Calculated properties

(010)-oriented Au5 Ba1 Sn2 surface [Immm, orthorhombic], slab: large; DFT (r2SCAN); *COOH adsorption energy ΔE from r2SCAN: -0.76 eV; *HCOO adsorption energy ΔE from r2SCAN: -1.41 eV; adsorption energy of COOH relative to that of HCOO at the r²SCAN level: 0.65 eV
(100)-oriented Ag3 La20 Rb1 S32 surface [I-4, tetragonal]; DFT (r2SCAN); surface formation energy: 0.9 J/m²
(110)-oriented Cd1 Cu2 Ge1 S3 Se1 surface [Pmn2_1, orthorhombic]; DFT (r2SCAN); surface formation energy: 0.3 J/m²
(001)-oriented FeB-type ZrGe surface; r2SCAN+rVV10; surface formation energy: 1.6 J/m²
Bi3 La4 Se1 [P2/c, monoclinic]; r2SCAN+rVV10; bulk elastic modulus: 57 GPa
(041)-oriented In1 Ni2 Y2 surface [Cmmm, orthorhombic], nonmagnetic calculation; DFT (PBEsol); E_vac − E_F: 3.6 eV
Mg2 O3 Zn1 [Cmc2_1, orthorhombic]; HSEsol; total magnetic moment per atom: 0.0 Bohr magnetons per atom
(111)-oriented B6 Cr5 surface [Cmmm, orthorhombic]; DFT (r2SCAN); surface formation energy: 2.7 J/m²